Computed values

Within HSE, LiCa$_3$OsO$_6$ (lithium calcium osmium oxide) (R$\bar{3}$c) is found to have a calculated band-gap energy of 2.73 eV.
Se3 Si2 (P1) was studied in r2SCAN+rVV10, where its volume per atom equals 28.0 Å³ per atom.
Within r2SCAN+rVV10, MgSi2Se5 (C2/c) is found to have a volume per atom of 25.6 Å³ per atom.
Within r2SCAN+DMFT on the frontier bands at 600 K with U = 3.2 eV and J = 0.47 eV, paramagnetic, Ca$_3$Cr$_2$O$_7$ (calcium chromium oxide) (Cmc2$_1$) (u: 3.2, j: 0.47, bands: r2scan, kelvin: 600) is found to have a long-lived local moment along one axis from paramagnetic DMFT on the frontier bands of 2 Bohr magnetons.
Within HSE, Cu5 Nb1 O25 Ta4 Ti5 (C2/m) is found to have a calculated band-gap energy of 2.15 eV.
As measured, MgSiO3 (C2/c) has a bulk modulus of 106.4 GPa (high-pressure clinoenstatite, 300 K, isothermal, uncertainty 17 GPa). high-temperature clinoenstatite (MgSiO$_3$) (C2/c) was studied in r²SCAN, where its bulk elastic modulus equals 120 GPa.
The (210) surface of B1 H1 O2 (Pca2$_1$) was studied in r²SCAN, where its specific surface energy equals 0.26 J/m2.
intermetallic TiNbNi$_2$ (R3m) was studied in r²SCAN, where its largest atomic magnetic moment equals 0.71 Bohr magnetons, its spontaneous magnetization equals 0.10 T, its magnitude of the spin polarization at the Fermi level equals 3 % and its min(E$_{non}$-FM) − E$_{FM}$ equals 9 meV per magnetic atom.
Ba$_4$CaGe (barium calcium germanide) (Cm) was studied in r²SCAN, where its volumetric mass density equals 3.70 g/cm^3, its cohesive energy equals 2.60 eV per atom and its DOS at E$_F$ equals 0.45 per eV per atom.
Within r²SCAN, PtGaSi2 (R-3m) is found to have an enthalpy of formation of -0.38 eV per atom.
Within r²SCAN, Ba2 Ge2 Ni1 P5 (C2/m) is found to have a calculated band-gap energy of 0.00 eV.
Within r²SCAN, NaMn$_6$N$_9$ (sodium manganese nitride) (P$\bar{6}$2m) is found to have a bulk elastic modulus of 68 GPa.